First-principles data

At the r²SCAN level, the (11-20) surface plane of hafnium zirconium bismuth antimonide HfZrBiSb in P-3m1 (4.1 Å film) shows a calculated band gap E_g of 0.00 eV.